First-principles data

crystal; symmetry; case; theory; avg. 1NN radial relaxation around the defect (+ outward, − inward) [angstrom]; largest host-atom relaxation distance [angstrom]
ordered WSe₁.₂₅Te₀.₇₅; #8; neutral vacant W site (site 4 of 4), 24 atoms/cell; rVV10; 0.023; 0.385
VTi₂WO₈; #35; neutral vacant Ti site (site 1 of 2), 24 atoms/cell; PBE; 0.133; 0.332
ScIn3AlN5; R3m; neutral N vacancy (site 1 of 5), 30-atom cell; r2SCAN; 0.021; 0.044
ordered Sn₀.₃₇₅Ge₀.₆₂₅; #156; neutral vacant Sn site (next to 3 Ge and 1 Sn), 32 atoms/cell; PBE; -0.698; 2.246
InGaPAs; P3m1; neutral Ga-on-As antisite (next to 3 Ga and 1 In), 32-atom cell; PBE; 0.010; 0.058
TiSc₃N₄; #221; neutral vacant N site (next to 6 Sc), 32 atoms/cell; PBEsol; 0.062; 0.062
sinoite (disilicon dinitride oxide); -; neutral vacant N site, 30 atoms/cell; PBEsol; -0.085; 0.298
Ge₁₁Si; #156; neutral vacant Ge site (site 4 of 11), 36 atoms/cell; PBEsol; -0.482; 0.494
MgZnO2; Cm; neutral Mg vacancy (site 2 of 3), 36-atom cell; PBE; 0.230; 0.243
MgRuSn4; I4/mcm; neutral Ru vacancy, 24-atom cell; r2SCAN; -0.020; 0.051
ZnCd₅SSe₅; #6; neutral vacant Se site (site 4 of 5), 24 atoms/cell; PBE; -0.140; 0.718
ordered MgGa₀.₅Al₁.₅O₄; #166; neutral antisite Al on the Mg sublattice, 28 atoms/cell; r2SCAN; -0.133; 0.178
TiHfN; #65; neutral antisite Ti on the Hf sublattice, 24 atoms/cell; r2SCAN; -0.047; 0.062
SnZrHf₂O₈; #47; neutral vacant O site (next to 2 Hf and 1 Zr), 24 atoms/cell; PBEsol; -0.002; 0.087
TaMo3S5Te3; Pm; neutral S vacancy (site 4 of 5), 24-atom cell; PBE+D3(BJ); -0.112; 0.244
ordered MgGe₀.₅Si₀.₅O₃; #146; neutral vacant Ge site, 40 atoms/cell; PBEsol; 0.193; 0.332
CuTa; #166; neutral antisite Cu on the Ta sublattice, 32 atoms/cell; PBE; -0.023; 0.058
ordered Mg₀.₂Zn₀.₈O; #160; neutral vacant O site (site 1 of 5), 30 atoms/cell; PBEsol; -0.202; 0.274
Heusler TiFe2Sn; Fm-3m; neutral Sn-on-Ti antisite, 32-atom cell; r2SCAN; 0.016; 0.041
MoNbSSe₃; #156; neutral antisite Mo on the Nb sublattice, 24 atoms/cell; rev-vdW-DF2; -0.037; 0.062
ordered Ge₀.₅SiSn₀.₅C; #156; neutral vacant Si site (next to 4 Ge), 36 atoms/cell; r2SCAN; -0.372; 0.394
AlGaInAs₃; #1; neutral vacant Al site (site 2 of 2), 24 atoms/cell; PBEsol; -0.262; 0.622
HfTaAlC; P-3m1; neutral Ta-on-Al antisite, 32-atom cell; r2SCAN; 0.012; 0.066
CdZnSn2O6; R3; neutral Sn vacancy (site 2 of 2), 40-atom cell; PBE; 0.298; 0.474
Ta3NbS8; C2/m; neutral Ta vacancy (site 2 of 2), 24-atom cell; PBE+D3(BJ); -0.053; 0.219
Ti2CoNiSi8; Cmmm; neutral Ni-on-Si antisite (next to 2 Co, 4 Si and 2 Ti), 24-atom cell; PBE; -0.015; 0.044
ordered Sn₀.₂Ge₀.₈Se₀.₂Te₀.₈; #8; neutral antisite Se on the Ge sublattice (site 3 of 4), 30 atoms/cell; r2SCAN+rVV10; 0.196; 0.271
ordered ZnS₀.₅Se₀.₅; #160; neutral vacant Zn site (next to 1 S and 3 Se), 28 atoms/cell; r2SCAN; -0.128; 0.163
Ga₄C; #166; neutral vacant C site (4-fold site), 30 atoms/cell; PBE; 1.141; 1.365
Al₃BN₄; #111; neutral antisite Al on the B sublattice, +2.4% biaxial strain in the (001) plane, 32-atom supercell; PBEsol; 0.226; 0.226
Mo₂WSi₆; #21; neutral vacant Si site (next to 2 Mo, 5 Si and 3 W), 36 atoms/cell; PBEsol; -0.059; 0.183
bismuth selenoiodide; #62; neutral vacant I site, 24 atoms/cell; PBE+D3(BJ); -0.102; 0.170